DFT results

When BaSr2Ge (Cmcm) is calculated with r2SCAN, the Bader partial charge averaged over Ba sites is 0.89 e and the Bader partial charge averaged over Ge sites is -2.47 e.

We ran r²SCAN+U on GaZrMoO6 (P42nm) and found that its Bader partial charge averaged over Ga sites is 2.04 e, its Bader partial charge averaged over Zr sites is 2.71 e, its Bader partial charge averaged over Mo sites is 2.70 e and its Bader partial charge averaged over O sites is -1.24 e.

We ran r2SCAN on TiCu5Sn2 (P4/mmm) and found that its Bader partial charge averaged over Ti sites is 1.25 e, its Bader partial charge averaged over Cu sites is -0.24 e and its Bader partial charge averaged over Sn sites is -0.04 e.

We ran r2SCAN on Rb3MnH8 (P63mc) and found that its Bader partial charge averaged over Rb sites is 0.81 e, its Bader partial charge averaged over Mn sites is 1.06 e and its Bader partial charge averaged over H sites is -0.44 e.

We ran r²SCAN+rVV10 on CsTlIn2I8 (R-3) and found that its Bader partial charge averaged over Cs sites is 0.86 e, its Bader partial charge averaged over Tl sites is 0.62 e, its Bader partial charge averaged over In sites is 1.14 e and its Bader partial charge averaged over I sites is -0.47 e.

When InVTe3 (P21/m) is calculated with r²SCAN+rVV10, the Bader partial charge averaged over In sites is 0.80 e, the Bader partial charge averaged over V sites is 1.15 e and the Bader partial charge averaged over Te sites is -0.65 e.

We ran r²SCAN+U on GaPuF6 (Fm-3m) and found that its Bader partial charge averaged over Ga sites is 2.24 e, its Bader partial charge averaged over Pu sites is 2.39 e and its Bader partial charge averaged over F sites is -0.77 e.

We ran r2SCAN on Ag3Zn2Al3 (P-1) and found that its Bader partial charge averaged over Ag sites is -0.77 e, its Bader partial charge averaged over Zn sites is -0.07 e and its Bader partial charge averaged over Al sites is 0.82 e.